Computed values

TlCdI3 (R3c) was studied in r2SCAN+rVV10, where its ρ equals 5.98 g/cc, its E_hull (compound itself excluded from the hull) equals 72 meV per atom and its cohesive energy E_c equals 2.26 eV per atom.
Within DFT (r2SCAN), Tl2GaAlTe4 (I-42m) is found to have a ρ of 6.61 g/cc, an E_hull (compound itself excluded from the hull) of 1 meV per atom and a cohesive energy E_c of 2.97 eV per atom.
MnWBr5 (C2221) was studied in r2SCAN+U+rVV10, where its ρ equals 5.06 g/cc.
AlAuMn (I4mm) was studied in DFT (r2SCAN), where its ρ equals 9.95 g/cc, its E_hull (compound itself excluded from the hull) equals 139 meV per atom, its cohesive energy E_c equals 3.69 eV per atom and its N(E_F) equals 0.42 per eV per atom.
L11 CuNi (R-3m) was studied in DFT (r2SCAN), where its ρ equals 9.33 g/cc, its E_hull (compound itself excluded from the hull) equals 39 meV per atom, its cohesive energy E_c equals 4.23 eV per atom and its N(E_F) equals 0.58 per eV per atom.
Within r2SCAN+U, Mg2MnWO6 (P21/c) is found to have a ρ of 5.95 g/cc and an E_hull (compound itself excluded from the hull) of 70 meV per atom.
AuFe4Pt3 (P4/mmm) was studied in DFT (PBE), where its ρ equals 14.63 g/cc, its E_hull (compound itself excluded from the hull) equals 38 meV per atom, its cohesive energy E_c equals 5.05 eV per atom and its N(E_F) equals 0.57 per eV per atom.
Within r2SCAN+U+rVV10, AsBr5Ca2Mn2 (P-3m1) is found to have a ρ of 3.72 g/cc and an E_hull (compound itself excluded from the hull) of 7 meV per atom.